At the r2SCAN meta-GGA level, CdInScSe3 in Cmcm shows a long-wavelength refractive index (mean over directions) of 3.085. At the DFT (PBEsol) level, BaPbSSe in R3m shows a long-wavelength refractive index (mean over directions) of 2.868.